Computed values

P1 Pd1 Sr1 (P6<sub>3</sub>/mmc) | vdW-DF-cx | ΔH<sub>f</sub>: -1.1 eV atom⁻¹
CrNb3C2N2 (P3m1) | GAM | ΔH<sub>f</sub>: 0.1 eV atom⁻¹